First-principles data

LDA predicts that a periodically repeated stack of (100)-oriented TiO2 and SnO2 layers on a common anatase lattice (period of 3 + 1 cation planes, relaxed to zero stress) (remark: not checked against measurements) has an energy relative to 0.75 anatase TiO2 + 0.25 rutile SnO2 of 137.6 meV per formula unit.